In<sub>4</sub>NSbAs<sub>2</sub> [Pm, monoclinic] | DFT (LDA) (remark: doubtful: it includes the strain energy of another functional's geometry) | enthalpy of mixing ΔH<sub>mix</sub> from the Pmm2 end members In<sub>4</sub>NAs<sub>3</sub> and In<sub>4</sub>NSb<sub>3</sub>: 18.12 meV/atom